We ran r2SCAN with HSE06 band edges on Te_i in Li8 N2 Te1 (space group I41md) (remark: further charges may be stable) and found that its unpaired electrons (charge 0) is 0.00, its unpaired electrons (charge -1) is 1 and its unpaired electrons (charge -2) is 0.00.